Computed values

## InSe2, ultrathin sheet
MS0 results
conduction band minimum below the vacuum level: 4.84 eV

## Cd2ZnSe3 (P31m), (10-10) surface, 6.3 Å film
r2SCAN results
conduction band minimum below the vacuum level: 3.81 eV

## PdPb2Cl6 (001) (P21/c, monoclinic), d_slab = 4.0 Å
HISS+SOC results
conduction band minimum below the vacuum level: 4.34 eV

## Al4GaN5 (100) (I-4, tetragonal), d_slab = 7.0 Å
HSE06 results
conduction band minimum below the vacuum level: 4.84 eV

## TiP2S6 (R3), sheet, 2 layers
rVV10 results
conduction band minimum below the vacuum level: 5.20 eV

## GaSc5N6 (010) (C2/m, monoclinic), d_slab = 14.1 Å
LDA results
conduction band minimum below the vacuum level: 3.34 eV

## CuC4N2H4Cl2 (C2/m, monoclinic), ultrathin sheet, N = 2 layers
r2SCAN+D3(BJ)-ATM results
conduction band minimum below the vacuum level: 4.69 eV

## Pt4S2Se3Te3, ultrathin sheet
HSE06+D3(BJ) results
remark: doubtful
conduction band minimum below the vacuum level: 3.97 eV

## TlCaI3 (P21/m, monoclinic), ultrathin sheet, N = 3 layers
HSE06 results
conduction band minimum below the vacuum level: 2.39 eV

## LaVO4 (I41/a), (001) surface, 11.9 Å film
LDA results
conduction band minimum below the vacuum level: 4.12 eV

## strontium oxide (SrO), thin (10-11)-oriented layer, thickness t ≈ 15 Å
HSE06 results
conduction band minimum below the vacuum level: 2.23 eV

## ZrHfS4 (C2/c, monoclinic), ultrathin sheet, N = 2 layers
SCAN+rVV10 results
conduction band minimum below the vacuum level: 5.26 eV

## SnGeSSe3 (Cm, monoclinic), ultrathin sheet, 1L nanosheet
LDA results
remark: doubtful
conduction band minimum below the vacuum level: 5.56 eV

## In5N2AsSb2 (010) (Cm, monoclinic), d_slab = 6.0 Å
PBEsol results
conduction band minimum below the vacuum level: 4.40 eV

## Li2AgAsS4 (I-42m), (100) surface, 8.3 Å film
PBEsol results
conduction band minimum below the vacuum level: 4.87 eV

## ZnCa2N2 (100) (I4/mmm, tetragonal), d_slab = 3.6 Å
HSE06@PBE results
conduction band minimum below the vacuum level: 1.44 eV

## La2NBi (100) (P4/nmm, tetragonal), d_slab = 9.5 Å
HSE06 results
conduction band minimum below the vacuum level: 2.25 eV

## orthorhombic perovskite sodium iron trifluoride (100), d_slab = 8.5 Å
HISS results
conduction band minimum below the vacuum level: 1.87 eV

## silver(II) fluoride (AgF2) (Pbcn, orthorhombic), (010)-oriented surface, d_slab = 5.3 Å
r2SCAN results
conduction band minimum below the vacuum level: 7.40 eV

## aluminum monotelluride (AlTe), ultrathin sheet
HSE06@PBE results
conduction band minimum below the vacuum level: 2.86 eV

## FeP4 (C2221), (010) surface, 10.1 Å film
r2SCAN results
conduction band minimum below the vacuum level: 4.31 eV

## AuAgK2S2 (010) (C2/m, monoclinic), d_slab = 9.5 Å
r2SCAN results
conduction band minimum below the vacuum level: 2.14 eV

## Ga3In3SeTe5 (Cm, monoclinic), ultrathin sheet, 1L nanosheet
HISS results
remark: doubtful
conduction band minimum below the vacuum level: 3.44 eV

## Cd2Mg2S3Se (010) (Cm, monoclinic), d_slab = 10.3 Å
sX-LDA results
conduction band minimum below the vacuum level: 3.93 eV